HSE06 on r²SCAN geometries run on β-Ga2O3 (C2/m) with Ge on 8.33% of the Ga sites (3.2×10²¹ cm⁻³), periodic array of neutral dopants, site beside 4 O, at the undoped r2SCAN lattice, site symmetry m, no spin-orbit coupling (remark: this method missed its lab check; another form is close in energy, and other methods may prefer it) finished: computed ΔEg on doping (host-like band edges) = -0.547 eV
r²SCAN+rVV10 run on m-HfO2 (110) slab in vacuum (P21/c, 8 cation layers), surface cell: 1 × 2, adsorbates: none (remark: not checked against measurements) finished: surface formation energy (mean of both faces) = 1.90 J/m2, energy above the bulk monoclinic (P21/c) polymorph = 561.2 meV per cation, abs. face-to-face vacuum-level offset = 0.00 eV
HSE06 run on wz-Al0.75Sc0.25N with Si and compensating vacancies on 18.8% and 6.25% of the cation lattice sites, respectively, stress-free, Al24Sc12Si9N48 SQS supercell, one configuration finished: piezoelectrically stiffened longitudinal sound velocity along the c axis = 8.75 km/s
r²SCAN ΔSCF on r²SCAN+rVV10 geometries run on pristine CoSi2(111) terminated by a complete Si–Co–Si triple layer, O atom (in OH; bonded to H, and to Si of the surface) of reacted HCOOH (split into OH (on Si) and CHO (on Co and Si)), θ = 0.91 nm⁻² (remark: its lab check passed, but had no case like this; other products may be lower) finished: O 1s binding energy (referenced to the Fermi level, calibrated to one measured line) = 531.25 eV
HSE06 on r²SCAN geometries run on reduced-density amorphous InGaZnO4 (ρ = 5.24 g cm⁻³), O atom (bonded to 2 In, 1 Ga and 1 Zn; 3.32 Å from the defect) at interstitial H (charge -1; as a hydroxyl; nearest metals Ga at 2.5 Å, In at 2.6 Å, In at 2.8 Å, In at 2.8 Å and In at 3.1 Å) (remark: such values missed their lab check; a learned potential made the glass; metals trap two of the electrons, and in HSE06 such forms are almost never as stable as charge +1) finished: C_Q (e²qQ/h) of ¹⁷O = 4.55 MHz
DD-RSH-CAM run on diamond-cubic Ge (Fd-3m), B on Ge's site finished: nearest-neighbor B-Ge distance (charge state -1) = 2.16 Å, displacement of B from the lattice site in charge state -1 = 0.04 Å
r²SCAN+rVV10 run on Cl-saturated Si(001)-(2×1) surface, reaction GeCl2(g) + Cl* → GeCl3* (insertion in a surface bond) at a surface Si atom, calculated in a cell of 2.36 square nanometers finished: TS bond length of the new Ge-Si bond = 2.56 Å, TS bond length of the new Ge-Cl bond = 2.42 Å, TS bond length of the scissile Si-Cl bond = 2.49 Å
LAK on r²SCAN geometries run on amorphous In-Ga oxide (In:Ga = 1:5), O atom (neighbours Ga at 1.94 Å (which has 3 O), Ga at 1.97 Å (5 O), In at 2.22 Å (6 O), In at 2.34 Å (5 O); 2.84 Å from the defect) at an O vacancy (charge +1; the missing O was bonded to 1 In and 2 Ga; nearest metals Ga at 1.5 Å, Ga at 2.5 Å, In at 2.6 Å, In at 3.4 Å and Ga at 3.6 Å) (remark: not checked against measurements; a learned potential made the glass; this form is never the stable one in HSE06) finished: isotropic ¹⁷O hyperfine constant a_iso = -75.2 MHz, principal ¹⁷O hyperfine coupling constant of smallest magnitude = -66.3 MHz, ¹⁷O hyperfine principal value (intermediate in magnitude) = -66.7 MHz, principal ¹⁷O hyperfine coupling constant of largest magnitude = -92.6 MHz
r²SCAN+rVV10 run on wurtzite AlN containing 8.33 at.% yttrium relative to total cations, (0001) film, -3% biaxial strain, one Al44Y4N48 SQS (remark: this method missed its lab check) finished: high-frequency dielectric constant perpendicular to the c axis = 4.42, electronic dielectric constant along [0001] = 4.65
transition-state theory on r²SCAN+rVV10 run on amorphous TiO2 with 4.1 OH per nm², reaction O-H* + Ti(NMe2)4 → O-Ti(NMe2)3* + HNMe2 (Ti(NMe2)4 = tetrakis(dimethylamido)titanium) at a full inhibitor layer of bis(dimethylamino)dimethylsilane (bound by SiMe2(NMe2)2 + H* → SiC4H12N* + C2H7N; 2.0 per nm²), 1.46 nm² cell, gas at 10 Pa (remark: not checked against measurements; one patch of a glass that a learned potential made; with estimated vibrations) finished: log10(r_net / s⁻¹) per site at 150 °C, competing reactions neglected = -2.3, log10(r_net / s⁻¹) per site at 250 °C, competing reactions neglected = -3.0, log10(r_net / s⁻¹) per site at 350 °C, competing reactions neglected = -3.5
r²SCAN on HSE06 geometries run on wurtzite gallium nitride (P63mc, No. 186), Li_{Ga}, charge -1, spin 1/2, about C3v symmetry, nucleus: Ga with 4 N at 1.95 to 1.96 Å, 2.97 Å from the atom with the most spin finished: nuclear quadrupole coupling constant (NQCC) of gallium-69 = 2.60 MHz, spin density integrated over the atom's Voronoi cell = -0.004 electrons
r²SCAN with HSE06 band edges run on monoclinic zirconia (P21/c, No. 14), K_{Zr}, dopant-favourable growth limit, (Δμ_K, Δμ_Zr) = (-2.17, -9.04) eV with respect to the elements (remark: not checked against measurements) finished: formation energy E_f of the defect with charge +1 for a Fermi level at the top of the valence band = 5.51 eV, formation energy E_f of the defect with charge 0 for a Fermi level at the top of the valence band = 5.82 eV, formation energy E_f of the defect with charge -1 for a Fermi level at the top of the valence band = 7.07 eV, formation energy E_f of the defect with charge -3 for a Fermi level at the top of the valence band = 10.22 eV, defect formation energy E^f for a mid-gap Fermi level = 2.41 eV
rev-vdW-DF2 run on reaction Al(C2H5)2(acac)* → Al(C2H5)(acac)* + C2H5* on Al-terminated θ-CuAl2(001), acac: acetylacetonate (remark: this method missed its lab check) finished: activation energy from the adsorbed reactant = 0.69 eV, apparent activation energy relative to the gas-phase reactant = -1.32 eV
r²SCAN-D4//ωB97X-D3(BJ) run on Cl-loss channel forming HfCl3(OH2)⁻ in DEA to gaseous HfCl4(OH2) (remark: not checked against measurements) finished: thermochemical onset at 0 K = 4.23 eV
ωB97M-V/SMD//B3LYP-D4 run on aqueous-phase Si–O bond scission in the SiO2 model cluster SiF3-OSi(OH)3 by H2O with the assistance of F⁻, extra explicit waters: 3, etchant: 1 M, mechanism: associative (remark: this method missed its lab check) finished: gas-phase electronic term ΔE‡_gas of the Gibbs energy of activation at 25 °C = 61.3 kJ mol⁻¹, continuum solvation component of the Gibbs free energy barrier at 25 °C = 15.0 kJ mol⁻¹, ZPE correction to the activation free energy at 25 °C = -3.8 kJ mol⁻¹, thermal enthalpy part of the Gibbs energy barrier at 25 °C = -2.6 kJ mol⁻¹, −TΔ‡S (25 °C) = 5.2 kJ mol⁻¹
rev-vdW-DF2 run on CH3Cl_ads → CH3_ads + Cl_ads on silicon-terminated TiSi2(111) with the C54 structure (remark: this method missed its lab check) finished: activation energy from the adsorbed reactant = 0.88 eV, apparent activation energy relative to the gas-phase reactant = 0.57 eV